DFT results

formula; space group; case; method; remark; result
tetragonal Ni7PtSi4; #121; -; GGA-PBEsol; -; formation energy -0.47 eV atom⁻¹
orthorhombic Y2ScInN4; #25; P substituting for N (next to 3 In, 2 Sc and 1 Y), 1 in 16; r2SCAN meta-GGA; -; energy of substitution 1.74 eV
Sc10Sb3As3; P-62m; Sn substituting for As, 1 in 6; GGA-PBEsol; -; average DOS within approximately ±0.4 eV of the Fermi level 0.799 states/eV per atom
Zr2WVC4; -; (11-20) film, about 8 Å thick, with Hf for the outermost Zr; HSE12s; -; calculated E_gap 0.00 eV
ilmenite-type ZnSiO3; -; Rh substituting for Si, 1 in 8; r²SCAN+D3(BJ)-ATM; -; energy of substitution 6.99 eV
tetragonal La2YSb2; #127; Si substituting for Sb, 1 in 16; r2SCAN meta-GGA; -; "cell length a 8.443 angstrom; lattice parameter c 4.439 angstrom; doped-site bond distance d_avg, averaged over the 9 nearest neighbours 3.269 angstrom; change in average atomic volume -0.777 %"
tetragonal Pd5Ag; #123; (101) surface plane, 10.7 Å film; optB88-vdW; doubtful: it includes the strain energy of another functional's geometry; surface energy 1.67 J/m2
monoclinic Pb5SSe2Te2; #12; (010) surface plane, 6.6 Å film; PET-MAD-S 1.6 (machine-learned potential); -; surface energy 0.53 J/m2
monoclinic Ac2ZnMnO6; #12; neutral F interstitial, 30-atom cell; r2SCAN meta-GGA; -; maximum displacement of a host atom from its unrelaxed position 0.803 angstrom
rhombohedral La2FeCoO6; #148; -; HSE06 hybrid DFT; -; "cell length a 5.478 angstrom; lattice parameter c 13.17 angstrom; ρ 7.112 g/cc; mean nearest-neighbor separation 2.023 angstrom; minimum nearest-neighbour distance 1.914 angstrom"
beta-HgS; -; Sb substituting for S, 1 in 16; r²SCAN+D3(BJ)-ATM; -; energy of substitution 1.63 eV
tetragonal PdAuIn4; #123; -; GGA-PBEsol; -; formation energy -0.34 eV atom⁻¹
tetragonal Au4Cu3; #139; (100) surface plane, 4.4 Å film; r2SCAN meta-GGA; -; vacuum work function 4.66 eV
FrCsMn2Br6; P-6m2; -; LDA+U; not the ground state; electron band mass 1.20 m0
wurtz-stannite Ag2CdSiS4; -; Cr substituting for Cd, 1 in 4; GGA-PBEsol; -; "net spin magnetic moment per cell 4 Bohr magnetons; highest spin moment of any atom 3.255 Bohr magnetons"
CsLi2YBr6; P1; Cd substituting for Li (site 2 of 2), 1 in 6; DSH; -; "calculated widest band gap in the vicinity of the Fermi level 3.113 eV; calculated occupied-unoccupied gap 2.851 eV; net spin magnetic moment per cell 1 Bohr magnetons; highest spin moment of any atom 0.424 Bohr magnetons"
Ba2Pt6SiAs; R-3m; (11-20) surface, 6.7 Å film; MACE-MPA-0 (machine-learned potential); -; surface energy 0.87 J/m2
orthorhombic TiPt2Ga; #59; neutral Ga vacancy, 32-atom cell; r2SCAN meta-GGA; -; average DOS within approximately ±0.4 eV of the Fermi level 0.491 states/eV per atom
triclinic Mo4SSe5Te2; #1; neutral Mo vacancy (site 2 of 4), 24-atom cell; r²SCAN+rVV10; -; "average outward relaxation of the first-neighbor shell around the defect -0.002 angstrom; maximum displacement of a host atom from its unrelaxed position 0.379 angstrom"
BaMgPdZn; R3m; Cd substituting for Mg, 1 in 8; r²SCAN+D3(BJ); -; average DOS within approximately ±0.4 eV of the Fermi level 0.520 states/eV per atom
Hf3TaNb2C6; C2/m; -; BEEF-vdW; doubtful: it includes the strain energy of another functional's geometry; formation energy -0.84 eV atom⁻¹
monoclinic K2Se5; #12; (110) surface plane, 12.3 Å film; DFT-LDA; -; valence band maximum below the vacuum level 3.67 eV
monoclinic TiMnO4; #14; neutral Ti on the Mn site, 36-atom cell; r²SCAN+rVV10; -; "net spin magnetic moment per cell 3 Bohr magnetons; highest spin moment of any atom 2.562 Bohr magnetons"
Bi8O8TeS3; C2/m; -; r2SCAN meta-GGA; -; "ρ 9.014 g/cc; mean nearest-neighbor separation 2.445 angstrom; cell length a 7.848 angstrom; b 7.771 angstrom; lattice parameter c 12.24 angstrom; angle β between the conventional lattice vectors a and c 92.83 degrees"
monoclinic Ba2MgAl2As4; #12; -; DFT-LDA; -; calculated E_gap 0.22 eV
cubic Ir2Si; #225; (110) surface plane, 11.9 Å film; HSEsol; -; calculated E_gap 0.00 eV
monoclinic BaBiO3; #12; Mo substituting for Bi (site 1 of 2), 1 in 6; GGA-PBEsol; -; energy of substitution -4.42 eV
AgCu2PS4; Pmn21; Ni substituting for Ag, 1 in 4; r2SCAN meta-GGA; -; "calculated widest band gap in the vicinity of the Fermi level 0.560 eV; calculated occupied-unoccupied gap 0.560 eV"
rhombohedral LaCuO3; -; Er substituting for La, 1 in 8; HSE06 hybrid DFT; -; "average DOS within approximately ±0.4 eV of the Fermi level 0.029 states/eV per atom; spin polarisation in the vicinity of the Fermi level 11.31 %; net spin magnetic moment per cell 10.99 Bohr magnetons; highest spin moment of any atom 2.968 Bohr magnetons"
monoclinic Co4Fe4PdPt3Ni4; #12; -; BEEF-vdW; -; "average DOS within approximately ±0.4 eV of the Fermi level 0.911 states/eV per atom; spin polarisation in the vicinity of the Fermi level -62.57 %; highest spin moment of any atom 2.798 Bohr magnetons"
rhombohedral Zn2In2O5; #160; (11-20) surface plane, 6.9 Å film; HSE06 hybrid DFT; -; "mean nearest-neighbor separation 1.994 angstrom; extent of the slab's atomic coordinates along the surface normal 5.647 angstrom; minimum nearest-neighbour distance 1.895 angstrom"
rock-salt InSe; Fm-3m; V substituting for In, 12.5% V; r2SCAN meta-GGA; -; "spin polarisation in the vicinity of the Fermi level -4.78 %; highest spin moment of any atom 2.470 Bohr magnetons"